Compound & Space group & Case & Theory & Result \\
\hline
Hf$_{4}$O & Pm-3m & Zr$_{Hf}$ (14-fold site), 1-in-32 replacement & SevenNet-0 (machine-learned potential) & substitution energy -0.2 eV \\
W6Nb3Mo3Pt4 & Fmm2 & - & GGA-PBEsol & volume 16 Å³ per atom \\